formula  system  functional  remark  W 4f7/2 core-level binding energy relative to E_F (calibrated against one experimental peak) [eV]  W 4f7/2 binding energy shift relative to the substrate peak [eV]
bare W(110)  surface W atom (bonded to 10 W, and to C and Ru of the adsorbate; 0.1 Å above the adsorbate-free surface's top heavy atom) beside intact adsorbed Ru(EtCp)2, coverage 0.88 per nm²  PBEsol ΔSCF on r2SCAN+rVV10 geometries  its lab check passed, but had no case like this; partly dissociated, with a bond stretched by over 18%  31.35  -0.04